{"compound": "Ti₃Co₈Al", "space_group": "#47", "method": "SOGGA", "remark": "doubtful: the average over energy may be far from the value at the Fermi level itself, and can even change the other way", "density of states N(E) averaged over approximately E_F ± 0.4 eV [states/eV per atom]": 1.153}
{"compound": "Y₂Ni₄AuAs₃", "space_group": "#115", "system": "point defect Y_Ni⁰ (site 1 of 3), 30-atom cell", "method": "r²SCAN+rVV10", "density of states N(E) averaged over approximately E_F ± 0.4 eV [states/eV per atom]": 0.459}
{"compound": "BaSr3Sn2O8", "space_group": "Amm2", "method": "PBEsol+D3", "remark": "doubtful: it includes the strain energy of another functional's geometry", "formation energy from the elements [eV atom⁻¹]": -2.67}
{"compound": "Bi₂O₂Te (bismuth oxytelluride)", "space_group": "#139", "method": "r2SCAN", "density of states N(E) averaged over approximately E_F ± 0.4 eV [states/eV per atom]": 0.040}
{"compound": "Bi₃InSe₆", "space_group": "#8", "system": "point defect Si_Bi (site 2 of 3), 1 in 9", "method": "HSE06+D3(BJ)", "remark": "doubtful: it includes the strain energy of another functional's geometry", "substitutional energy [eV]": 0.98}
{"compound": "Ta2NbRu3GeSi2", "space_group": "Amm2", "method": "PET-MAD-S 1.6 (machine-learned potential)", "V/N [Å3/atom]": 14.8}
{"compound": "Fe₃Al₄", "space_group": "#12", "system": "point defect Sn_Al (10-fold site), 8.33% Sn", "method": "rMS-RPBEl", "density of states N(E) averaged over approximately E_F ± 0.4 eV [states/eV per atom]": 0.475, "spin polarisation of the electronic states near the Fermi level [%]": -34.27, "net μ_spin per cell [Bohr magnetons]": 16.25, "maximum local spin moment [Bohr magnetons]": 2.151}
{"compound": "Co2Pt6Cu5Ni3", "space_group": "C2", "method": "MACE-MPA-0 (machine-learned potential)", "θ_D from the mean sound velocity [K]": 316.1}
{"compound": "TiNi2Al", "space_group": "P63/mmc", "system": "neutral Ni-on-Ti antisite, 32-atom cell", "method": "PBEsol", "density of states N(E) averaged over approximately E_F ± 0.4 eV [states/eV per atom]": 0.691}
{"compound": "Sr2OsO6", "space_group": "P-3", "method": "PBEsol0", "computed largest eigenvalue gap in the neighborhood of the Fermi level [eV]": 2.523, "computed energy of the lowest unoccupied state relative to the highest occupied state [eV]": 2.523}
{"compound": "HfPd₅Al", "space_group": "#123", "system": "point defect Al_Pd⁰ (11-fold site), 56-atom cell, from the pure elements", "method": "r2SCAN", "ΔE_f [eV]": 0.33}
{"compound": "(100) LaPd₂Sb₂ surface", "space_group": "#129", "system": "9.3 Å film", "method": "PBEsol", "density of states N(E) averaged over approximately E_F ± 0.2 eV [states/eV per atom]": 0.541}
{"compound": "RhPO5", "space_group": "C2/c", "system": "neutral O vacancy (site 2 of 3), 28-atom cell", "method": "r2SCAN", "net μ_spin per cell [Bohr magnetons]": 0.021, "maximum local spin moment [Bohr magnetons]": 0.462}
{"compound": "L12 PtCu₃", "system": "point defect Re_Pt, 1 in 8", "method": "r2SCAN", "density of states N(E) averaged over approximately E_F ± 0.4 eV [states/eV per atom]": 0.517}
{"compound": "Rh₃Zn", "space_group": "#139", "system": "point defect Li_Zn, 1 in 8", "method": "PBEsol+DMFT", "maximum long-time d-shell magnetic moment in the paramagnetic phase [Bohr magnetons]": 0.092, "largest instantaneous d-shell moment m_inst [Bohr magnetons]": 1.253}
{"compound": "ordered NbWS₂.₅Se₁.₅", "space_group": "#1", "method": "HSE06", "density of states N(E) averaged over approximately E_F ± 0.4 eV [states/eV per atom]": 0.283}
{"compound": "NpOSe", "space_group": "#129", "method": "SOGGA", "remark": "doubtful", "density of states N(E) averaged over approximately E_F ± 0.4 eV [states/eV per atom]": 1.675, "spin polarisation of the electronic states near the Fermi level [%]": 98.53}
{"compound": "MgSc₂Au₄Al", "space_group": "#166", "system": "point defect V_Sc⁰, 32-atom cell, from the pure elements", "method": "HSE06", "remark": "doubtful: it includes the strain energy of another functional's geometry", "ΔE_f [eV]": 2.71}
{"compound": "MgAu₂O₄", "space_group": "#15", "system": "point defect Au_Mg⁰, 28-atom cell, from the pure elements", "method": "r2SCAN", "ΔE_f [eV]": 6.60}
{"compound": "ordered InSe₀.₇₅S₀.₂₅", "space_group": "#1", "method": "HSE06+D3", "remark": "doubtful: it relaxed to a cell whose proportions differ from the given one's by over 8%", "computed band gap [eV]": 2.10}
{"compound": "(001) PtAg₈ surface", "space_group": "#139", "system": "6.0 Å film", "method": "r2SCAN", "mean distance to the closest neighbouring atom [Å]": 2.819, "height difference between the highest and lowest nuclei in the film [Å]": 4.154, "minimum interatomic distance [Å]": 2.806}
{"compound": "MgScNi", "space_group": "P-62m", "system": "(10-10) surface, 18.2 Å film", "method": "PBEsol", "γ_surf [J/m2]": 1.27}
{"compound": "FrZnBi", "system": "film, in (112̄0) orientation,, about 9 Å thick, with Sb for the outermost Bi", "method": "BEEF-vdW", "electron affinity χ [eV]": 2.92}
{"compound": "orthorhombic CaZrO3", "space_group": "Pnma", "system": "(001) surface, 5.6 Å film", "method": "r²SCAN+rVV10", "electron affinity χ [eV]": 2.03}
{"compound": "Pt₈Sb", "space_group": "#139", "system": "point defect V_Pt⁰ (next to 10 Pt and 2 Sb), 27-atom cell, Sb-rich", "method": "HSE06", "remark": "doubtful: it includes the strain energy of another functional's geometry", "ΔE_f [eV]": 0.13}
{"compound": "Be₁₂Pd", "space_group": "#139", "system": "point defect Ni_Pd, 1 in 4", "method": "HISS", "density of states N(E) averaged over approximately E_F ± 0.4 eV [states/eV per atom]": 0.118}
{"compound": "ordered In₀.₇₅Ga₀.₂₅As₀.₇₅P₀.₂₅", "space_group": "#123", "method": "r2SCAN", "computed band gap [eV]": 0.00}
{"compound": "Mo₈Ga₄₀Ge", "space_group": "#148", "system": "point defect Bᵢ⁰, 49-atom cell, from the pure elements", "method": "LDA", "remark": "doubtful: it includes the strain energy of another functional's geometry", "ΔE_f [eV]": 0.88}
{"compound": "(110) BNbO₄ surface", "space_group": "#216", "system": "5.4 Å film", "method": "vdW-DF2", "ionisation energy [eV]": 5.94}
{"compound": "Mn₂FeCoAl₂", "space_group": "#99", "method": "PBEsol+DMFT", "maximum long-time d-shell magnetic moment in the paramagnetic phase [Bohr magnetons]": 1.559, "largest instantaneous d-shell moment m_inst [Bohr magnetons]": 2.174}
{"compound": "CaPS3", "space_group": "R-3", "system": "sheet, 3 layers", "method": "r²SCAN+D4", "hole effective mass m_h* harmonically averaged over directions [mₑ]": 2.167}
{"compound": "CrTiVSe4", "space_group": "P1", "method": "TASK", "density of states N(E) averaged over approximately E_F ± 0.4 eV [states/eV per atom]": 0.400, "spin polarisation of the electronic states near the Fermi level [%]": 99.86, "maximum local spin moment [Bohr magnetons]": 3.639}